Simulation summary

| Compound | Space group | Theory | Remark | Result |
|---|---|---|---|---|
| BO9Sm3W | P63 | r²SCAN | signs depend on the cell's orientation | Pockels tensor component r33 1.96 pm/V; Pockels tensor component r41 -0.10 pm/V; Pockels tensor component r51 -0.07 pm/V; Pockels tensor component r13 0.03 pm/V |
| half-Heusler NbRhSn | - | r²SCAN | signs depend on the cell's orientation | Pockels tensor component r41 -2.43 pm/V |
| As2InO8Y | I-4m2 | r²SCAN | signs depend on the cell's orientation | Pockels tensor component r13 0.32 pm/V; Pockels tensor component r51 -0.28 pm/V |
| AgZn2AlO4 | I-42m | r²SCAN | signs depend on the cell's orientation | Pockels tensor component r63 -6.29 pm/V; Pockels tensor component r41 -5.09 pm/V |
| Al5As2PSe3 | Pmm2 | r²SCAN | signs depend on the cell's orientation | Pockels tensor component r51 1.29 pm/V; Pockels tensor component r23 -1.23 pm/V; Pockels tensor component r42 -1.22 pm/V; Pockels tensor component r13 1.07 pm/V; Pockels tensor component r33 0.44 pm/V |
| Ba4Nb2WO12 | R3m | r²SCAN | signs depend on the cell's orientation | Pockels tensor component r22 3.00 pm/V; Pockels tensor component r33 2.13 pm/V; Pockels tensor component r51 1.62 pm/V; Pockels tensor component r13 0.35 pm/V |
| AlO4Sb | I41md | r²SCAN | signs depend on the cell's orientation | Pockels tensor component r13 0.29 pm/V; Pockels tensor component r51 -0.17 pm/V; Pockels tensor component r33 0.08 pm/V |
| MgHgCd2Se4 | I-42m | r2SCAN and r2SCAN+rVV10 | signs depend on the cell's orientation | Pockels tensor component r63 -7.22 pm/V; Pockels tensor component r41 -5.29 pm/V |
| HfO7Si2Sr | C2 | r²SCAN | signs depend on the cell's orientation | Pockels tensor component r12 -0.61 pm/V; Pockels tensor component r61 -0.09 pm/V |
| monoclinic Cu2S3Si | - | r²SCAN | signs depend on the cell's orientation | Pockels tensor component r21 1.83 pm/V; Pockels tensor component r62 1.78 pm/V; Pockels tensor component r42 1.75 pm/V; Pockels tensor component r11 -1.53 pm/V; Pockels tensor component r23 1.30 pm/V; Pockels tensor component r31 0.99 pm/V |
| AsF3O | P1 | r2SCAN and r2SCAN+rVV10 | signs depend on the cell's orientation | Pockels tensor component r11 -2.59 pm/V; Pockels tensor component r22 1.47 pm/V; Pockels tensor component r51 -1.09 pm/V; Pockels tensor component r33 0.95 pm/V; Pockels tensor component r31 0.82 pm/V; Pockels tensor component r13 -0.74 pm/V |
| ordered Mg0.2Cd0.8S | I-4 | r2SCAN and r2SCAN+rVV10 | signs depend on the cell's orientation | Pockels tensor component r41 -2.08 pm/V; Pockels tensor component r63 -2.04 pm/V; Pockels tensor component r51 -1.54 pm/V; Pockels tensor component r13 -1.52 pm/V |
| Ba4Br6O | P63mc | r2SCAN and r2SCAN+rVV10 | signs depend on the cell's orientation | Pockels tensor component r13 -0.65 pm/V; Pockels tensor component r51 -0.49 pm/V; Pockels tensor component r33 0.00 pm/V |
| C6H15BrN3NaO3 | P31c | r2SCAN and r2SCAN+rVV10 | signs depend on the cell's orientation | Pockels tensor component r51 -0.24 pm/V; Pockels tensor component r11 -0.19 pm/V; Pockels tensor component r33 -0.15 pm/V; Pockels tensor component r13 -0.13 pm/V |
| BeCd4Se5 | I-4 | r2SCAN and r2SCAN+rVV10 | signs depend on the cell's orientation | Pockels tensor component r41 -2.41 pm/V; Pockels tensor component r63 -2.28 pm/V; Pockels tensor component r51 -1.88 pm/V; Pockels tensor component r13 -1.86 pm/V |
| Ga2TeSe2 | I41md | r2SCAN and r2SCAN+rVV10 | signs depend on the cell's orientation | Pockels tensor component r33 -1.78 pm/V; Pockels tensor component r13 0.32 pm/V; Pockels tensor component r51 -0.01 pm/V |
| Au6Cs4S5 | P31m | r2SCAN and r2SCAN+rVV10 | signs depend on the cell's orientation | Pockels tensor component r33 -2.94 pm/V; Pockels tensor component r13 0.49 pm/V; Pockels tensor component r11 0.12 pm/V; Pockels tensor component r51 -0.11 pm/V |
| BiLuO3 | R3c | r²SCAN | signs depend on the cell's orientation | Pockels tensor component r33 -12.1 pm/V; Pockels tensor component r13 -11.9 pm/V; Pockels tensor component r51 -11.4 pm/V; Pockels tensor component r22 -6.54 pm/V |
| LuO3Y | C2 | r²SCAN | signs depend on the cell's orientation | Pockels tensor component r32 -0.23 pm/V; Pockels tensor component r22 -0.12 pm/V; Pockels tensor component r43 -0.09 pm/V; Pockels tensor component r61 0.07 pm/V; Pockels tensor component r12 0.06 pm/V; Pockels tensor component r52 -0.01 pm/V |
| NSe2 | P1 | r2SCAN and r2SCAN+rVV10 | signs depend on the cell's orientation | Pockels tensor component r42 -0.21 pm/V; Pockels tensor component r11 -0.16 pm/V; Pockels tensor component r13 -0.12 pm/V; Pockels tensor component r62 -0.10 pm/V; Pockels tensor component r23 -0.04 pm/V; Pockels tensor component r21 -0.02 pm/V |
| BaZnTe2O7 | Ama2 | r²SCAN | signs depend on the cell's orientation | Pockels tensor component r23 1.32 pm/V; Pockels tensor component r13 1.29 pm/V; Pockels tensor component r51 0.55 pm/V; Pockels tensor component r42 0.52 pm/V; Pockels tensor component r33 0.10 pm/V |
| BaCaAuSb | F-43m | r2SCAN and r2SCAN+rVV10 | signs depend on the cell's orientation | Pockels tensor component r41 2.54 pm/V |
| ordered Mg0.5Zn0.5S | Pmc21 | r²SCAN | signs depend on the cell's orientation | Pockels tensor component r33 -0.41 pm/V; Pockels tensor component r42 0.32 pm/V; Pockels tensor component r13 0.30 pm/V; Pockels tensor component r23 0.25 pm/V; Pockels tensor component r51 0.24 pm/V |
| In2S2Te | I41md | r2SCAN and r2SCAN+rVV10 | signs depend on the cell's orientation | Pockels tensor component r33 -2.11 pm/V; Pockels tensor component r51 -0.57 pm/V; Pockels tensor component r13 0.55 pm/V |